A (010)-oriented surface of strontium hafnium bismuth oxide (Sr2HfBiO6) (space group No. 14) (t_film = 6.0 Å) was studied in WC (remark: doubtful: a missing or small moment may come from starting with too little spin, or none), where its average DOS within approximately ±0.2 eV of the Fermi level equals 0.395 states/eV per atom.
Within r2SCAN meta-GGA, the Ge_{P} defect (site 4 of 4) in indium gallium phosphide (InGa6P7) (space group No. 1) (1 of 21 replaced) is found to have a substitution energy of 1.8 eV.